{"formula": "tetragonal SrTiO3", "case": "Tc substituting for Ti, charge +1, spin 1, about C1 symmetry, nucleus: Tc with 6 O at 1.89 to 2.01 Å, part of the defect and with the most spin", "xc": "hybrid DFT (HSE06)", "remark": "transition-metal guests' couplings missed their lab check; some of the distortion may be the host's own; the orbital term is left out, and may be large", "isotropic ⁹⁹Tc hyperfine coupling a [MHz]": -330, "technetium-99 anisotropic hyperfine coupling b (A∥ = a + 2b) [MHz]": 65.9}